Computed values

Li₂In₂Se₃S (space group C2) by r2SCAN+rVV10 → average Bader volume per Li atom 3.7 Å³, average Bader volume per In atom 20.5 Å³, average Bader volume per Se atom 38.7 Å³, average Bader volume per S atom 35.1 Å³